Calculated properties

TMGa adsorbed on the clean Ni(100) surface, undissociated, 1.04 molecules/nm² / r2SCAN+rVV10 (remark: at best metastable, as a reacted form is lower in r2SCAN+rVV10) / shortest bond from adsorbate Ga to surface Ni: 2.38 Å / shortest bond from adsorbate C to surface Ni: 2.19 Å / largest Ga-C bond length change upon adsorption: 0.139 Å / largest C-H bond length change upon adsorption: 0.024 Å